Cs4TlI4Cl (I4), +0.8% uniaxial strain along [100] by PET-OMAD-S (machine-learned potential) -> E(ε) − E(0) 0.150 meV per atom, uniaxial tensile stress (negative in compression) 0.117 GPa
Au3RbSi (R3m, no. 160), +1.5% biaxial strain in the (11-20) plane, other dimensions held by DFT-PBEsol -> E(ε) − E(0) 4.525 meV per atom, average in-plane stress (tensile positive) 2.056 GPa
B2NAs (P-4m2, no. 115), +1.6% uniaxial strain along [001] by r²SCAN+rVV10 -> E(ε) − E(0) 3.106 meV per atom, uniaxial tensile stress (negative in compression) 6.749 GPa
GaSb, +1.6% biaxial strain in the (111) plane by optB86b-vdW -> E(ε) − E(0) 4.514 meV per atom, average in-plane stress (tensile positive) 1.616 GPa
TiP2O6F2 (P-3m1, no. 164), +0.75% biaxial strain in the (0001) plane by rVV10 -> E(ε) − E(0) 1.065 meV per atom, average in-plane stress (tensile positive) 1.751 GPa
Ga2Te5 (I4/m), +2.4% biaxial strain in the (001) plane by DFT-PBEsol -> E(ε) − E(0) 3.831 meV per atom, average in-plane stress (tensile positive) 0.909 GPa
Al2GaP3 (Imm2, no. 44), +2% uniaxial strain along [100], other dimensions held by DFT-r2SCAN -> E(ε) − E(0) 4.193 meV per atom, uniaxial tensile stress (negative in compression) 3.300 GPa
IrRuTiMg (F-43m, no. 216), +2% biaxial strain in the (111) plane, other dimensions held by PET-MAD-S 1.6 (machine-learned potential) -> E(ε) − E(0) 13.51 meV per atom, average in-plane stress (tensile positive) 7.159 GPa
MgAs2 (I4122, no. 98), +1.8% shear strain between [110] and [001] by rSCAN -> E(ε) − E(0) 0.655 meV per atom, tangential stress 0.483 GPa
Sn2InNi3 (P6/mmm, no. 191), +3% biaxial strain in the (0001) plane by PET-OMat-S (machine-learned potential) -> E(ε) − E(0) 18.72 meV per atom, average in-plane stress (tensile positive) 5.295 GPa
Sn6Si3Ge (R3m), -0.5% uniaxial strain along [11-20] by DFT-HSE06 -> E(ε) − E(0) 0.259 meV per atom, uniaxial tensile stress (negative in compression) -0.555 GPa
MgAg2Al2 (C2/m), +2.4% biaxial strain in the (001) plane by DFT-r2SCAN (remark: doubtful) -> E(ε) − E(0) 6.232 meV per atom
fluorite-type Al2Pt (Fm-3m, no. 225), -1.2% uniaxial strain along [001] by MEAM (force field) -> E(ε) − E(0) -0.779 meV per atom, uniaxial tensile stress (negative in compression) 1.008 GPa
CaSrS2 (P4/mmm, no. 123), +1.5% biaxial strain in the (001) plane by PET-MAD-S 1.6 (machine-learned potential) -> E(ε) − E(0) 4.677 meV per atom, average in-plane stress (tensile positive) 1.887 GPa
AlGaN2 (P3m1, no. 156), -1.2% biaxial strain in the (10-10) plane by SevenNet-l3i5+D3(BJ) (machine-learned potential) -> E(ε) − E(0) 3.682 meV per atom, average in-plane stress (tensile positive) -4.552 GPa
Ag2ZnSiS4 (Pc), +1.5% biaxial strain in the (010) plane by DFT-r2SCAN -> E(ε) − E(0) 2.769 meV per atom, average in-plane stress (tensile positive) 1.413 GPa